hexagonal La$_2$O$_3$, Sc$_\text{La}$, overall spin moment 1 μB when the defect charge is +1, 0 μB when it is 0 by DFT (r2SCAN) (remark: one charge would lose its carrier to a band; such energies were too low in their lab check) -> vertical emission energy if radiative (electron capture at charge +1) 3.58 eV
Y (10-10) (P6$_3$/mmc, #194), 16.0 Å thick slab, relaxed (1×1) surface, cleaved between atomic layers 2.13 Å apart, Y atom 1.09 Å below the topmost atom by DFT (r2SCAN) (remark: a lower, probably false magnetic state was set aside) -> outward displacement from the bulk site -0.13 Å, lateral displacement from the bulk site 0.00 Å, shortest Y-Y distance 3.451 Å
gas-phase ion-pair formation e⁻ + Ti(MeCp)H3 → TiH3⁺ (rearranged) + MeCp⁻ + e⁻ by B2GP-PLYP-D3(BJ)//ωB97X-D3(BJ) (remark: not checked against measurements) -> thermochemical threshold energy at 0 K 9.52 eV
substitutional P at a site 2.3 Å below the Ru(10-11) surface by BEEF-vdW on rescaled rev-vdW-DF2 geometries (remark: the same calculation in rev-vdW-DF2 missed its lab check on pure metals) -> substitution energy (P taken from gaseous PH3 minus 3/2 H2, Ru returned to solid Ru) 0.32 eV, segregation energy (from the like site 4.4 Å deep, negative if this site is favored) 0.01 eV
gaseous GeH2(iBu), name: dihydrido(isobutyl)germanium by binary-encounter-Bethe (BEB) theory on Hartree-Fock orbitals with an ωB97M-V threshold (remark: this method missed its lab check) -> peak total electron-impact ionization cross section 15.0 Å²
aqueous [Mg(C3H3O4)(H2O)4]⁺, octahedral, singlet, ligand bound by 2 carboxyl O, protonated at carboxyl O; ligand, in any protonation state: malonate by B3LYP-D4/C-PCM with no outer waters -> shortest bond length from Mg to the ligand's carboxyl O 2.012 Å, longest bond length from Mg to the ligand's carboxyl O 2.093 Å, shortest bond length from Mg to water 2.083 Å, longest bond length from Mg to water 2.097 Å
amorphous In-Ga-Zn oxide (In:Ga:Zn = 5:1:3), In atom (neighbours O at 2.11, 2.12, 2.13, 2.14 and 2.21 Å; nearest metal In at 3.09 Å; 5.58 Å from the defect) at an O vacancy holding one H (charge 0; as H on metal; the missing O was bonded to 1 Ga and 2 Zn; nearest metals Zn at 1.6 Å, Zn at 2.0 Å, Ga at 2.3 Å, In at 3.1 Å and Ga at 3.4 Å) by HSE06 on r²SCAN geometries (remark: not checked against measurements; a learned potential made the glass; it may ionize in a larger cell; this method's Ga and In couplings were 30 to 70% too small in two measured radicals; the isotropic part lacks core polarization; this form is never the stable one in HSE06) -> isotropic ¹¹⁵In hyperfine coupling 387 MHz, principal ¹¹⁵In hyperfine value (smallest in size) 360 MHz, principal ¹¹⁵In hyperfine value (middle in size) 362 MHz, principal ¹¹⁵In hyperfine value (largest in size) 438 MHz
gaseous Co(OH)(CO)2 by ωB97M-V//ωB97X-D3(BJ) -> ground-state spin multiplicity 3
sapphire (Al$_2$O$_3$), Zr$_\text{Al}$-Y$_\text{Al}$ pair, charge 0, spin 1/2, about C3 symmetry, nucleus: O with 3 Al at 1.83 to 1.98 Å and 1 Zr at 2.05 Å, 2.05 Å from the atom with the most spin, mean of 3 alike by DD-PBE0 on HSE06 geometries -> isotropic ¹⁷O hyperfine coupling a -0.58 MHz, axial ¹⁷O hyperfine coupling b (A∥ = a + 2b) -2.77 MHz, net spin on the atom (in its Voronoi cell) 0.031 electrons
bare Cu(100), ordered monolayer of the thiol C6HF5S (R-SH → RS* + ½ H2, R = pentafluorophenyl), 3.94 molecules per nm², 2 per cell by rev-vdW-DF2 (remark: this kind of calculation missed its lab check; without the metal adatoms that real thiolates bind; such changes were mostly too negative) -> change in work function on coating 0.38 eV
amorphous In-Ga-O with In:Ga = 1:2, O atom (bonded to 1 In and 2 Ga; 3.30 Å from the defect) at an O vacancy (charge 0; the missing O was bonded to 2 In and 1 Ga; nearest metals Ga at 1.6 Å, In at 1.7 Å, In at 2.7 Å, In at 2.9 Å and Ga at 3.4 Å) by DFT (r2SCAN) (remark: not checked against measurements; a learned potential made the glass; with the core hole its sign may differ) -> initial-state O 1s binding-energy shift (relative to its element's mean in the defect-free film) 0.36 eV, initial-state O 1s binding-energy shift (relative to the same atom without the defect) 0.02 eV
loss of one I atom from adsorbed SiBrI$_3$ to the surface, forming SiBrI$_2$* and I*, on Si-terminated Mo$_5$Si$_3$(110) by optB88-vdW//rev-vdW-DF2 (remark: the same calculation in rev-vdW-DF2 missed its lab check; the barrier may be too low, as DFT didn't follow the whole path) -> activation barrier from the adsorbed reactant 0.28 eV, energy of the transition state relative to the gas-phase reactant -2.28 eV